DFT results

Compound & Symmetry & Case & measured & Theory & Remark & Calculated band gap [eV] \\
\hline
B2 nickel monoxide & - & - & NiO (NaCl type, Fm-3m): band gap = 4.0 eV & DFT (LDA) & not the ground state & 0.00 \\
Au₃Ga₃Se₄Te₂ & - & freestanding sheet, cell parameters taken from In₃Ga₃Se₄Te₂ & - & DFT-PBEsol & - & 0.00 \\
Ta₃Cu₂Al₄ & C2/m, monoclinic & - & - & vdW-DF-cx & - & 0.00 \\
ScIn2B2N5 & R3m & - & - & DFT-r2SCAN & - & 0.99 \\